Calculated properties

At the r2SCAN with HSE06 band edges + a polaron self-interaction correction level, Gd replacing Zr in ordered Hf0.5Zr0.5O2 (space group Cmmm) (remark: this method missed its lab check on levels) shows a ZPL (e⁻ capture at q = 0) of 4.76 eV, a lattice relaxation energy for electron capture by the 0 charge state of 1.22 eV, an average phonon energy ⟨ħω⟩ for electron trapping at a defect of charge 0 of 49 meV, a lower bound on the HR factor for electron capture at charge 0 of 24.7, a configuration-coordinate crossing-point barrier for electron capture by the 0 charge state of 2.55 eV and a PL FWHM (300 K, electron capture, initial charge 0) of 0.67 eV.